| Compound | System | Method | Remark | Result |
|---|---|---|---|---|
| Mo(NtBu)2(NMe2)2 adsorbed on Si(100)-(2×1), with one H on each dimer atom | coverage 0.42 per nm², intact | r²SCAN+rVV10 | - | deformation energy of the surface 0.01 eV; deformation energy of the adsorbate 0.03 eV; interaction energy of the deformed adsorbate and surface -0.72 eV; nonlocal dispersion term of the adsorption energy -0.57 eV |
| ligand redistribution SiBr4(g) + AlH3(g) → SiHBr3(g) + AlH2Br(g) | - | PBE0-D3(BJ)//ωB97X-D3(BJ) | not checked against measurements | reaction enthalpy at 298 K -81.5 kJ/mol |